InSc3O6 (space group Cm) by DFT-PBE → calculated direct gap E_g,dir 3.564 eV
Fe2MnNiB4 (space group Pm) by MACE-MPA-0 (machine-learned potential) → G_VRH 133.4 GPa, Young's modulus E in the Hill approximation 332.6 GPa
HfO8Ti3 (space group Cm), under biaxial strain of +2.4% in the (001) plane by GFN1-xTB (tight binding) (remark: doubtful) → hole effective mass (harmonic mean over directions) 3.458 m_e, strain energy E_s 9.527 meV/atom, avg. in-plane stress (+ = tension) 5.387 GPa
Hf2SSe3 (space group P-3m1), ordered, space group P-3m1, 25% unlike pairs by DFT (LDA) (remark: doubtful: the gap is so narrow that the bands may be inverted) → average electron effective mass 0.41 m_e